Computed values

When Zn$_2$NCl(100) in Pna2$_1$ is calculated with r2SCAN meta-GGA, the γ$_{surf}$ is 0.73 J/m2.
We ran r2SCAN meta-GGA on the (110) surface of La2ZnO4 in Cmce and found that its γ$_{surf}$ is 0.99 J/m2.
We ran r2SCAN+rVV10 on TiSi$_2$ (010) (Fddd)/Sb$_2$Te$_3$ (0001) (R$\bar{3}$m) (remark: this method failed a lab check: work of separation) and found that its separation work is 0.949 J/m2.
We ran r2SCAN+rVV10 on Ag$_2$BaS$_2$ (0001) (P$\bar{3}$m1)/Si (100) (Fd$\bar{3}$m), fit 3 and found that its separation work is 1.13 J/m2, its shortest film–substrate distance is 2.23 Å and its interface dipole Δ is -1.00 eV.
We ran r2SCAN+rVV10 on Bi$_2$MgO$_6$ (100) (P4$_2$/mnm)/Al$_2$O$_3$ (01$\bar{1}$2) (R$\bar{3}$c) and found that its shortest film–substrate distance is 1.80 Å and its interface dipole Δ is 1.35 eV.
When P63/mmc TaS2(0001) on Fm-3m CeO2(111) is calculated with r2SCAN+rVV10, the shortest film–substrate distance is 3.03 Å and the interface dipole Δ is 0.130 eV.
We ran r2SCAN+rVV10 with HSE06 band edges on Fm-3m Pt(100) on P42/mbc PdSe(001) (remark: this method failed a lab check: a barrier's change between two metals on one substrate) and found that its n-type barrier height is 0.182 eV and its p-type barrier height is 0.727 eV.
When the Cs₂PtCl₆ (111) [Fm3̄m]/Pb₃O₄ (110) [Pbam] heterointerface is calculated with r2SCAN+rVV10 with HSE06 band edges, the valence band offset of the film with respect to the substrate is -1.81 eV and the conduction band offset of the film with respect to the substrate is -0.398 eV.